{"compound": "Be2Zn4S3Se3", "space_group": "P1", "system": "Cl substituting for S (site 1 of 3), 1 in 9", "method": "DFT (PBEsol)", "substitution energy E_sub [eV]": 1.76}
{"compound": "TlGaTe₂", "space_group": "I4/mcm, no. 140", "system": "cadmium replacing gallium (Cd_Ga), 1 in 8", "method": "SevenNet-l3i5 (machine-learned potential)", "substitution energy E_sub [eV]": 0.13}